Computed values

* Au3Cu5Sn8 (space group P-3m1), neutral H interstitial, 48-atom cell: r2SCAN near-Fermi-level density of states (DOS, window half-width ≈ 0.4 eV) 0.316 states/eV per atom